Compound & Space group & Case & Theory & Remark & Result \\
\hline
RaCa$_2$O$_3$ & No. 164 & - & r2SCAN & - & theoretical band gap 2.78 eV \\
Y$_4$ZrN$_5$ & No. 12 & spin-orbit: if heavy & r2SCAN & - & r2SCAN square-wire resistivity ρ (w = 8 nm, T = 300 K, any SOC correction included) 43.4 uOhm cm \\
YZr$_3$N$_4$ & No. 65 & - & r2SCAN & - & B$_0$ 239 GPa \\
VFe$_3$Si$_2$ & No. 12 & double counting: fixed, bands: r2scan, kelvin: 600 & r²SCAN+DMFT at 600 K with a fixed double counting & - & resistivity change with the assumed scattering rate scaled by 0.1 48 % \\
K$_2$Ce$_2$Se$_5$ & No. 64 & - & r²SCAN+rVV10 & - & theoretical band gap 0.50 eV \\
calcite lutetium borate & - & gap: HSE06, wavelength: 470, thickness: 500 & an independent-particle absorption spectrum (r²SCAN, shifted to HSE06's gap) & - & theoretical absorption onset offset E$_{onset}$ − E$_g$ 0.43 eV; n(470 nm) 1.80; birefringence at a wavelength of 470 nm 0.057 \\
Cd$_2$SnSiAs$_4$ & No. 82 & - & HSE06 & - & N$_v$*K* (electrons, HSE06) 0.9; HSE06 conduction-band effective mass in the light-mass direction 0.07 m_0; largest principal electron effective mass (HSE06) 0.07 m_0; minimum vertical separation between the two lowest conduction bands near the CBM (HSE06) 0.97 eV; assured electron Fermi-surface complexity factor N$_v$*K* at the HSE06 level 0.9; assured electron DOS mass m$_{de}$ calculated with the HSE06 hybrid functional 0.06 m_0 \\
Nb$_6$AlSn & No. 200 & - & r2SCAN & the magnetic order is undecided & maximum local moment m$_{max}$ 0.11 Bohr magnetons; magnetisation μ$_{0M}$ 0.11 T; abs(P(E$_F$)) 6 %; magnetic energy difference ΔE = E$_{other}$ − E$_{FM}$ (lowest-energy other order) 1 meV per magnetic atom \\
Cu$_2$HfGa & No. 194 & - & G0W0@r²SCAN & - & inelastic lifetime τ of 2 eV electrons in the G0W0 approximation 8.9 fs; hot-electron inelastic mean free path at 2 eV calculated with G0W0 2.7 nm; hot-electron inelastic mean free path at 5 eV calculated with G0W0 1.1 nm; τ$_h$ at 2 eV (G₀W₀) 6.1 fs; hole λ$_{inel}$ (2 eV, G₀W₀) 3.33 nm \\
ZnSnAsP & No. 9 & - & r²SCAN+rVV10 & - & B$_0$ 70 GPa \\
Th$_5$As$_4$Se & No. 71 & - & r2SCAN & - & density 9.47 g/cc; E$_{compound}$ − E$_{competing}$ phases 2 meV/atom; energy of cohesion 6.01 eV/atom; density of states at the Fermi level 0.57 per eV per atom \\
CdTi$_2$O$_5$ & No. 63 & - & r²SCAN, on the structure from r²SCAN+rVV10, of the electrons alone, at long wavelengths & - & refractive index n (r2SCAN) 2.265; r²SCAN-calculated refractive index anisotropy Δn 0.071 \\